DFT results

We ran GGA-PBEsol on Ti2WRu [P4/mmm] and found that its elastic constant C13 is 149.9 GPa, its elastic constant C33 is 341.9 GPa, its elastic constant C44 is 95.46 GPa, its Poisson's ratio (Hill average) is 0.314, its longitudinal speed of sound in a polycrystal is 5.670 km/s and its transverse speed of sound in a polycrystal is 2.955 km/s.
When Zr substituting for Ta (next to 2 Ir and 6 W) in Ta4W3Ir [Pmmm] (1 out of 16) is calculated with r²SCAN+SOC, the density of states within about 0.4 eV of the Fermi level is 0.502 states/eV per atom.
When Bi substituting for Nb (next to 3 S and 3 Se) in ordered NbSnS3.5Se0.5 [P3m1] (1 out of 6) is calculated with PET-MAD-S 1.6 (machine-learned potential) (remark: doubtful: it includes the strain energy of another functional's geometry), the substitution energy is 2.78 eV.
We ran SevenNet-0 (machine-learned potential) on Zn substituting for Co (site 4 of 4) in Co8Ge5Si3 [R3] (1 in 16) and found that its substitution energy is 1.60 eV.
When NbPd3 [P63/mmc] is calculated with PET-OMat-S (machine-learned potential), the bulk modulus is 193 GPa.
When the (11-20) surface of RbCrSe2 [P-3m1] (3.8 Å thick film) is calculated with GGA-PBEsol, the largest spin moment on one atom is 2.688 μB.
We ran PBEsol+U on Cu2ZnCl4 [I-42m] and found that its calculated smallest direct gap is 2.056 eV.
We ran r²SCAN on CsRbMgCrH6 [P3m1] and found that its transverse speed of sound in a polycrystal is 2.019 km/s and its elastic Debye temperature is 260.3 K.